First-principles data

compound & case & functional & remark & average bond length for the stretching mode [Å] \\
\hline
amorphous SiO2 with 4.1 OH per nm² & band of the Hf-O stretch of OH bonded to Hf (mixed with the motion of the slab's own bonds; the lower in wavenumber of 2 such; one mode per cell) at the reacting site after the step O-H* + O-Hf(OH)3* → (O)2Hf(OH)2* + H2O (earlier: HfCl4 binds at O-H and loses Cl as HCl, then H2O replaces the grafted group's Cl with OH, releasing HCl (three times)), 1.5 nm² cell & DFT-PBEsol & one small patch, and a learned potential made the glass; the product may have lower forms & 1.985 \\